Mo2PtNi (space group Pmmm)
functional: r2SCAN
transverse speed of sound in a polycrystal: 2.839 km/s
elastic Debye temperature: 391.7 K

CaZnSn (space group F-43m)
functional: PBEsol
Drude plasma energy (mean over directions): 2.285 eV
resistivity times mean free path, ρλ (mean over directions): 55.71 10⁻¹⁶ Ω m²
Poisson's ratio (Hill average): 0.226
longitudinal speed of sound in a polycrystal: 4.283 km/s
transverse speed of sound in a polycrystal: 2.549 km/s
elastic Debye temperature: 291.6 K

Zn4S2SeTe (space group Pm), +1.6% strain applied along the [100] axis
functional: PBEsol
lowest optical phonon at the zone centre (negative if imaginary): 47.18 cm⁻¹

Y2Ga2AlN5 (space group R3m)
functional: PET-MAD-S 1.6 (machine-learned potential)
volume: 13.8 Å³ per atom

Pb3Sn2SeTe4 (space group I4mm), at 6 GPa
functional: PET-OMat-S (machine-learned potential)
remark: without LO-TO splitting
highest zone-center phonon: 136 cm⁻¹

L12 TiIr3 (space group Pm-3m)
functional: r2SCAN
lowest optical phonon at the zone centre (negative if imaginary): 129.7 cm⁻¹

Ca2RhNiZn (space group Imm2)
functional: r2SCAN
lattice constant a: 4.120 Å
lattice constant b: 8.702 Å
lattice constant c: 5.424 Å
density: 5.245 g/cm³
mean distance to the nearest neighbour: 2.682 Å
shortest distance from Ca to its first shell of neighbours: 2.953 Å

Sr2AuBiO6 (space group C2/m)
functional: r2SCAN
computed band gap: 1.88 eV

K2NiF4-type Ba2ZrO4, -4.5% equibiaxial strain in (001)
functional: rigid-ion Morse (force field)
remark: without LO-TO splitting
highest zone-center phonon: 1145 cm⁻¹

LiRbTe (space group F-43m)
functional: WC
electron effective mass: 0.27 electron masses

Cu2Si (space group Fm-3m)
functional: HSE06
computed band gap: 0.00 eV

Ca5TeSe4 (space group Immm), under 1 GPa
functional: PBEsol
static dielectric constant: 12.2

YNaO2 (space group C2/m)
functional: HSE06
computed smallest direct gap: 5.942 eV

MgPd2Cd3 (space group P6/mmm)
functional: HSE06
formation energy: -0.33 eV per atom

NbZn2 (space group P6/mmm)
functional: r2SCAN
density: 8.128 g/cm³
mean distance to the nearest neighbour: 2.570 Å
lattice constant a: 4.208 Å
lattice constant c: 2.980 Å
mean distance from the Zn site to its 11 nearest neighbours: 2.759 Å

Pt6SiGe3 (space group C2/m), -0.8% strain applied along the [100] axis
functional: PBEsol
volume: 15.6 Å³ per atom

CsCl-type RhIn (space group Pm-3m), -1% biaxial strain in the (001) plane
functional: PBEsol
computed band gap: 0.00 eV

Mo2S3Te (space group Pm)
functional: HSE06+D3(BJ)
formation energy: -0.87 eV per atom

Sr2LaTaO6 (space group R-3)
functional: HSE06
remark: doubtful: it includes the strain energy of another functional's geometry
formation energy: -3.22 eV per atom

TaNbAu2 (space group P4/mmm), constrained to the TaNbPd2 lattice
functional: r2SCAN
remark: doubtful
mean Fermi velocity: 4.735 10⁵ m/s

Cu2IrHg (space group P4/mmm)
functional: r2SCAN
formation energy: 0.22 eV per atom

In2PBi (space group P3m1)
functional: PET-MAD-S 1.6 (machine-learned potential)
volume: 31.6 Å³ per atom

In4GaPAs4 (space group Imm2), -2.4% uniaxial strain along [010], other dimensions held
functional: r2SCAN
mean distance to the nearest neighbour: 2.550 Å
shortest distance from In to its first shell of neighbours: 2.547 Å
longest distance from In to its first shell of neighbours: 2.616 Å

TaZnNi (space group P63/mmc)
functional: PBEsol
remark: without LO-TO splitting
highest zone-center phonon: 238 cm⁻¹